With HSE06, we obtain for a substitutional tungsten dopant (WC) in diamond (C) (charge 0, spin 1, about Td symmetry, nucleus: C with 4 C at 1.50 to 1.56 Å, 2.59 Å from the atom with the most spin, mean of 12 alike) an isotropic ¹³C hyperfine coupling a of 24.5 MHz, an axial ¹³C hyperfine coupling b (A∥ = a + 2b) of 1.65 MHz, a net spin on the atom (in its Voronoi cell) of 0.028 electrons, a net s spin on the atom (in its PAW sphere) of 0.007 electrons and a net p spin on the atom (in its PAW sphere) of 0.013 electrons. With HSE06, we obtain for the carbon–vacancy complex (CSi–VSi) in 3C-SiC (No. 216) (3C polytype, charge -1, spin 3/2, about Cs symmetry, nucleus: C with 4 C at 1.57 to 1.67 Å, part of the defect, 1.57 Å from the atom with the most spin) an isotropic ¹³C hyperfine coupling a of -8.61 MHz, an axial ¹³C hyperfine coupling b (A∥ = a + 2b) of 0.36 MHz, a net spin on the atom (in its Voronoi cell) of -0.010 electrons, a net s spin on the atom (in its PAW sphere) of -0.004 electrons and a net p spin on the atom (in its PAW sphere) of -0.017 electrons.